gas-phase dissociative electron attachment e⁻ + AsH2(iPr) → AsH(iPr)⁻ + H by ωB97M-V//ωB97X-D3(BJ) (remark: not checked against measurements) => thermochemical threshold energy at 0 K 2.04 eV
gas-phase dissociative ionization e⁻ + HfMeF3 → HfF3 + CH3⁺ + 2 e⁻ by CCSD(T)//ωB97X-D3(BJ) (remark: not checked against measurements) => thermochemical threshold energy at 0 K 13.22 eV
Cl atom elimination from SnCl<sub>3</sub>(NiPr<sub>2</sub>) upon gas-phase electron capture to leave the SnCl<sub>2</sub>(NiPr<sub>2</sub>)⁻ anion by PBE0-D3(BJ)//ωB97X-D3(BJ) (remark: not checked against measurements) => thermochemical threshold energy at 0 K 0.29 eV
gas-phase ion-pair formation e⁻ + SiCl3(dmp) → SiCl3⁻ + dmp⁺ (rearranged) + e⁻, dmp: 3-dimethylaminopropyl by B2GP-PLYP-D3(BJ)//ωB97X-D3(BJ) (remark: not checked against measurements) => thermochemical threshold energy at 0 K 5.97 eV
gas-phase ion-pair formation e⁻ + RuCpCl(CO) → RuCpCl⁻ + CO⁺ + e⁻ by r2SCAN-D4//ωB97X-D3(BJ) (remark: not checked against measurements; a ground state's spin is unsure) => thermochemical threshold energy at 0 K 14.87 eV
gas-phase dissociative electron attachment e⁻ + Ru(Me-amd)2 → Ru(Me-amd)⁻ + Me-amd, Me-amd: N,N'-dimethylacetamidinato by ωB97M-V//ωB97X-D3(BJ) (remark: not checked against measurements) => thermochemical threshold energy at 0 K 3.97 eV
gas-phase dissociative ionization e⁻ + Ni(CO)2(SMe2) → Ni(CO)(SMe2)⁺ + CO + 2 e⁻ by B2GP-PLYP-D3(BJ)//ωB97X-D3(BJ) (remark: not checked against measurements; the double hybrid and the other functionals disagree) => thermochemical threshold energy at 0 K 9.58 eV
electron attachment to an isolated SiH<sub>2</sub>(NH<sub>2</sub>)<sub>2</sub> molecule with dissociation into neutral SiH<sub>2</sub>(NH<sub>2</sub>) and the NH<sub>2</sub>⁻ anion by PBE0-D3(BJ)//ωB97X-D3(BJ) (remark: not checked against measurements) => thermochemical threshold energy at 0 K 3.82 eV
gas-phase dissociative electron attachment e⁻ + GeH2MeCl → GeH2Me⁻ + Cl by PBE0-D3(BJ)//ωB97X-D3(BJ) (remark: not checked against measurements) => thermochemical threshold energy at 0 K 2.88 eV
gas-phase dissociative electron attachment e⁻ + HNEtMe → NEtMe + H⁻, parent molecule: ethylmethylamine by B2GP-PLYP-D3(BJ)//ωB97X-D3(BJ) (remark: not checked against measurements) => thermochemical threshold energy at 0 K 3.34 eV
electron-induced dipolar dissociation of gaseous ZrO(OH)<sub>2</sub> into O⁻ and Zr(OH)<sub>2</sub>⁺ by ωB97M-V//ωB97X-D3(BJ) (remark: not checked against measurements) => thermochemical threshold energy at 0 K 12.09 eV
electron-induced dipolar dissociation of gaseous MoSF<sub>3</sub> into F⁻ and MoSF<sub>2</sub>⁺ by r2SCAN-D4//ωB97X-D3(BJ) (remark: not checked against measurements) => thermochemical threshold energy at 0 K 10.37 eV